A Ga atom (bonded to 3 O and 1 H; to 4 O without the defect; 1.74 Å from the defect) at an O vacancy holding one H (charge +1; as H on metal; the missing O was bonded to 3 Ga; nearest metals Ga at 1.8 Å, Ga at 1.8 Å, Ga at 3.3 Å, Ga at 3.4 Å and Ga at 3.4 Å) in a-In–Ga–Zn–O with cation ratio In:Ga:Zn = 1:3:2 was studied in HSE06 on r2SCAN geometries (remark: such values missed their lab check; a learned potential made the glass), where its ⁷¹Ga quadrupole coupling constant (C_Q) equals 25.5 MHz.
Within PBEsol on HSE06 geometries, Ba on Hf's site in monoclinic HfO2 (P21/c) (charge -1, spin 1/2, about C1 symmetry, nucleus: Hf with 7 O at 2.00 to 2.75 Å, 2.75 Å from the atom with the most spin) (remark: this charge is never the stable one; the isotropic part lacks core polarization) is found to have a ¹⁷⁷Hf isotropic hyperfine parameter a_iso of -11.9 MHz and a ¹⁷⁷Hf anisotropic hyperfine parameter b (A∥ = a + 2b) of 0.03 MHz.